Calculated properties

CHCHCHCHCH adsorbed on Rh(100) was studied in rev-vdW-DF2 (remark: this method missed its lab check), where its ΔE_form (ref. CH₄(g) and H₂(g)) equals 3.69 eV.

Within r²SCAN, a defect pair of a C atom occupying a B lattice site and a Be atom occupying a B lattice site in hexagonal boron nitride (Cs-symmetric defect with net charge -1, using measured cell parameters) is found to have a mean C–N distance (defect C to 2 N neighbours) of 1.386 Å and a total magnetic moment (spin contribution) of 1 μB.

Al on Cd's site at the perfect screw dislocation in CdTe (F-43m) (Burgers vector 1/2⟨110⟩, line along ⟨110⟩, core structure: shuffle set, in the middle of a six-membered ring, one defect per 18.5 Å of line) was studied in r²SCAN (remark: this method missed its lab check in Si), where its segregation energy to the dislocation for charge state +1, sign chosen so that positive means attraction equals 0.08 eV.

Within RPBE//rev-vdW-DF2, the step MoOCl₃* + Si* → MoOCl₂* + SiCl* on Mo(110) with a preadsorbed Si coverage of 10.7 nm⁻² (lateral cell area: 1.12 nm²) (remark: the surface itself rearranges; an adsorbed state may be short-lived) is found to have an E_act vs. separately adsorbed reactants of 0.00 eV.